Computed values

Crystal & Theory & Elastic tensor component C$_{33}$ [GPa] & Elastic tensor component C$_{44}$ [GPa] & Elastic tensor component C$_{66}$ [GPa] \\
\hline
kagome-staircase Ni$_{3}$O$_{8}$V$_{2}$ & BEEF-vdW & 202 & 57.4 & 55.9 \\